First-principles data

[DFT (r2SCAN)] Fe6BSi2 in P31m, trigonal, neutral silicon on the iron site (14-fold site), 27-atom host supercell: greatest distance moved by any host atom = 0.180 Å
[DFT (r2SCAN)] MoCr2 in P63/mmc, neutral C interstitial, 36-atom cell: greatest distance moved by any host atom = 0.596 Å
[DFT (r2SCAN)] defect stannite ZnGa2Se4 in I-42m, tetragonal, neutral interstitial gallium, 35-atom host supercell: greatest distance moved by any host atom = 0.361 Å
[DFT (r2SCAN)] La9In3C2 in P-3m1, neutral N interstitial, 28-atom cell: greatest distance moved by any host atom = 0.199 Å